Computed values

Crystal & Space group & Theory & Remark & Average DOS within approximately ±0.2 eV of the Fermi level [states/eV per atom] \\
\hline
Pt4Si & P4/nmm & LDA & doubtful & 0.602 \\